We ran r²SCAN, averaged at 300 K on Si15N19 (C2/m) and found that its average hole effective mass is 1.21 m₀.
When Sr2AlSbO6 (No. 146) is calculated with a calculation of effective masses (r²SCAN on HSE06's structure, without spin-orbit coupling), the average hole effective mass is 3.57 m₀, the DOS effective mass of electrons mde is 0.45 m₀, the electron effective mass in the lightest direction is 0.40 m₀, the heaviest principal electron mass is 0.59 m₀, the energy of the next band above the CBM at the same k-point, relative to the CBM is 3.02 eV and the density of states effective mass of holes mdh is 13.02 m₀.
We ran r²SCAN, averaged at 300 K on Li4FeSb2 (P4/nmm) and found that its average hole effective mass is 1.08 m₀.
When alpha-ZrNCl (No. 59) is calculated with r²SCAN+rVV10, averaged at 300 K, the average hole effective mass is 0.76 m₀.